First-principles data

Calculations on NbO (Pm3̄m) with isotropic Eliashberg theory in r2SCAN yield a r2SCAN superconducting transition temperature from isotropic Eliashberg theory of 2.4 K. In experiments on it, the superconducting temperature is 1.25 K (NaCl type with ordered vacancies, broad transition). Calculations on ThTc2Si2 (I4/mmm) with isotropic Eliashberg theory in r2SCAN yield a r2SCAN superconducting transition temperature from isotropic Eliashberg theory of 4.7 K. With isotropic Eliashberg theory in r2SCAN, we obtain for TiZn₂In (P4/mmm) a r2SCAN superconducting transition temperature from isotropic Eliashberg theory of 0.0 K. Calculations on SrIr4B4 (P42/n) with isotropic Eliashberg theory in r2SCAN yield a r2SCAN superconducting transition temperature from isotropic Eliashberg theory of 3.6 K. Calculations on NdNiSn (Pnma) with isotropic Eliashberg theory in r2SCAN yield a r2SCAN superconducting transition temperature from isotropic Eliashberg theory of 1.1 K. With isotropic Eliashberg theory in r2SCAN, we obtain for Ti₂GeC MAX phase a r2SCAN superconducting transition temperature from isotropic Eliashberg theory of 0.2 K. Experimentally, it has a superconducting temperature of 9.8 K (electrical resistance). Calculations on TiNbAs (Pnma) with isotropic Eliashberg theory in r2SCAN yield a r2SCAN superconducting transition temperature from isotropic Eliashberg theory of 0.1 K. Calculations on Ta2AlC MAX phase (P63/mmc) with isotropic Eliashberg theory in r2SCAN yield a r2SCAN superconducting transition temperature from isotropic Eliashberg theory of 0.0 K.